Calculated properties

Formula, System, Functional, Remark, Reaction energy (to the separated products) [eV], "Reaction energy (to the adsorbed products, before desorption) [eV]", Desorption energy of the gaseous product [eV]
otherwise hydrogen-terminated Si(110) surface, "reaction Ge2H5* + H* → GeH2* + GeH4(g) (elimination from an adsorbed fragment; the group's GeH3 leaves with the other site's H, and its Ge atom bonds to that site) at two bonded surface atoms (Si-Ge2H5 and Si-H), slab area 1.25 nm² per cell", r²SCAN+rVV10, not checked against measurements, 1.87, 1.71, 0.16